First-principles data

L12 FePd₃; WC; average DOS within approximately ±0.4 eV of the Fermi level: 1.009 states/eV per atom; spin polarisation in the vicinity of the Fermi level: -43.98 %; maximum spin magnetic moment on a single atom: 3.385 Bohr magnetons; vs measured: ordered moment 2.7 μB (Cu3Au type, for Fe)
1T-TiSe2 in P-3m1; rVV10; average DOS within approximately ±0.4 eV of the Fermi level: 0.329 states/eV per atom
trigonal NbWS₃Te in P3m1, ε_biaxial = +0.8%, strain plane (0001) in the ordered-cell basis; DFT (PBE) (remark: doubtful); average DOS within approximately ±0.4 eV of the Fermi level: 0.421 states/eV per atom
Si2CGe in P3m1, neutral Si vacancy (next to 4 Ge), 32-atom cell; r2SCAN+D3(BJ)-ATM (remark: doubtful); average DOS within approximately ±0.4 eV of the Fermi level: 0.121 states/eV per atom